compound & space group & case & theory & remark & electron band mass [m_e] \\
\hline
SnO & Pmn2$_{1}$ & +1% uniaxial strain along [001] & PBE+D3(BJ) & - & 0.32 \\
Sc2LuAlO6 & P-6m2 & at 1.5 GPa & DFT (PBEsol) & - & 0.59 \\
ScAl$_{3}$O$_{6}$ & P-3m1 & - & DFT-LDA & - & 1.87 \\
GeBr$_{4}$ & P-43m & +4.5% biaxial strain in the (001) plane & rev-vdW-DF2 & doubtful & 0.58 \\
CsPbFBr2 & P4/mmm & -1.5% uniaxial strain along [110] & DFT-LDA & - & 0.20 \\
kyawthuite (BiSbO$_{4}$) & - & - & DFT (PBEsol) & - & 0.71 \\
ordered GaP$_{0.4}$As$_{0.4}$Sb$_{0.2}$ & I-4m2 & - & PW91 & - & 0.05 \\
InGa2BN4 & Cm & at 20 GPa & PBE+D3(BJ) & - & 0.26 \\